DFT results

Si5C3 [R3m, rhombohedral], +2% uniaxial strain along [0001] by WC => density of states N(E) averaged over approximately E_F ± 0.2 eV 0.176 states/eV per atom
vacancy-ordered double perovskite Cs2PtCl6 by DFT (PBEsol) => lowest ω_opt(Γ) (< 0 if imaginary) 49.29 cm-1, lattice thermal conductivity at 300 K, averaged over x, y and z 0.485 W/mK, average lattice thermal conductivity of the isotopically pure crystal at 300 K 0.482 W/mK
LaLuV2O8 [I-4m2], +0.5% biaxial strain in the (001) plane by DFT (r2SCAN) => ΔE vs. the undeformed cell 0.489 meV/atom, ⟨σ_∥⟩ (tension positive) 1.108 GPa
Na2H2SSe [Pm, monoclinic] by SevenNet-l3i5 (machine-learned potential) (remark: doubtful: it relaxed to a cell whose proportions differ from the given one's by over 8%) => incompressibility 15 GPa
ScRhNi2 [P4/mmm] by PET-OMat-S (machine-learned potential) => average volume per atom 13.6 Å³ per atom
Pb3CdS4 [C2/m, monoclinic] by DD-RSH-CAM => calculated band-gap energy 1.39 eV
K2NiF4-type Ba2SnO4, +4.5% uniaxial strain along [100] by hybrid DFT (HSE06) => calculated minimum direct band gap 4.555 eV
MgAs2O4 [C2/m, monoclinic] by PBEsol+D3 => effective mass of electrons 0.73 m_0
Rb4PbP2 [R-3m] by r2SCAN+SOC => average volume per atom 42.7 Å³ per atom
BaMgAu2Sn [F222, orthorhombic] by hybrid DFT (HSE06) => average volume per atom 25.7 Å³ per atom
Ba3MoO6 [R-3, rhombohedral] by DFT (PBEsol) => average volume per atom 17.9 Å³ per atom
Ru2AlSi2 [P-3m1], on the lattice of Co2AlSi2 by hybrid DFT (HSE06) (remark: without LO-TO splitting) => highest phonon wavenumber at q = 0 (without LO–TO splitting) 557 cm-1